rock salt GaN with Be on 4.17% of the cation sites and Ge on 4.17% of the cation sites, stress-free, one quasi-random Ga44Be2Ge2N48 cell by LDA (remark: the same calculation in r2SCAN+rVV10 missed its lab check) -> ΔE relative to wurtzite 871.2 meV per formula unit
CH₃N* → CH₃* + N* on Al/Cu-terminated θ-CuAl₂(101) by rev-vdW-DF2 -> transition-state C–N bond length for the bond being broken 2.05 Å, magnitude of the imaginary frequency at the transition state in the rigid-slab approximation 679 cm-1, Q_ads^TS (Bader, net) -2.18 e, E_ZPE(TS) − E_ZPE(IS) -0.13 eV
indium gallium oxide (amorphous, 2 In per 1 Ga), O atom (bonded to 3 In and 1 Ga; 3.85 Å from the defect) at interstitial H (charge -1; as a hydroxyl; nearest metals In at 2.5 Å, Ga at 2.7 Å, In at 2.8 Å, In at 2.8 Å and Ga at 2.9 Å) by r2SCAN (remark: such values missed their lab check; a learned potential made the glass; it may ionize in a larger cell; metals trap two of the electrons, and in HSE06 such forms are almost never as stable as charge +1; includes a lasting rearrangement of the glass) -> oxygen-17 quadrupolar coupling C_Q 4.86 MHz, quadrupole asymmetry parameter η 0.55
gallium zinc oxide (amorphous, 1 Ga per 1 Zn), O atom (bonded to 1 Ga and 3 Zn; 2.77 Å from the defect) at interstitial H (charge -1; as H on metal; nearest metals Zn at 1.7 Å, Zn at 1.8 Å, Zn at 2.3 Å, Zn at 2.4 Å and Zn at 2.7 Å) by r2SCAN (remark: not checked against measurements; a learned potential made the glass; usually not the lowest form at this charge; includes a lasting rearrangement of the glass; without the cell's charged background, about 0.2 eV higher per unit of positive charge; with the core hole its sign may differ) -> initial-state O 1s core-level shift (CLS) from the mean O binding energy in the defect-free film 0.49 eV, initial-state ΔBE(O 1s) vs. the same atom without the defect -0.43 eV
gaseous Ru(dmpd)2, name: bis(2,4-dimethylpentadienyl)ruthenium by G0W0@ωB97X-D3(BJ)//ωB97X-D3(BJ) (remark: not checked against measurements) -> IE of occupied level 19, numbered from the top with degenerate levels merged 15.1 eV, IE of occupied level 20, numbered from the top with degenerate levels merged 15.9 eV, IE of occupied level 21, numbered from the top with degenerate levels merged 16.9 eV, IE of occupied level 22, numbered from the top with degenerate levels merged 18.5 eV, IE of occupied level 23, numbered from the top with degenerate levels merged 21.6 eV, IE of occupied level 24, numbered from the top with degenerate levels merged 22.4 eV
the aqueous conversion of [LaF2(OH)(H2O)4] (capped octahedral, singlet) to [LaF2(OH)(H2O)3] (octahedral, singlet), balanced by liquid water by ωB97M-V/SMD//B3LYP-D4 with 12 explicit outer waters and a learned potential's vibrations (remark: not checked against measurements; unsure by about 10 kJ/mol) -> standard Gibbs energy change (ΔG°, 25 °C) 16.0 kJ mol⁻¹
the reaction MoBr2* + H* → MoBr* + HBr* on Si-terminated Mo5Si3(110) by optB88-vdW//rev-vdW-DF2 (remark: the same calculation in rev-vdW-DF2 missed its lab check; no saddle, and the path may rise further; the top lies below the separated reactants or products) -> ΔE_max of the proposed path vs. separately adsorbed reactants 2.44 eV
amorphous In-Ga-Zn-O (In:Ga:Zn = 2:1:2), In atom (neighbours O at 2.16, 2.22, 2.27 and 2.30 Å; nearest metal In at 3.10 Å; 3.08 Å from the defect) with the most spin in its sphere at an O vacancy holding one H (charge 0; as H on metal; the missing O was bonded to 1 In and 3 Zn; nearest metals Zn at 1.8 Å, Zn at 2.3 Å, Zn at 2.3 Å, In at 3.1 Å and Zn at 3.6 Å) by LAK on r2SCAN geometries (remark: a learned potential made the glass; this form is never the stable one in HSE06) -> s-orbital spin population in the atom's PAW sphere 0.187 electrons, p-projected spin density integrated over the atomic PAW sphere 0.092 electrons, on-site d spin population (PAW sphere) -0.005 electrons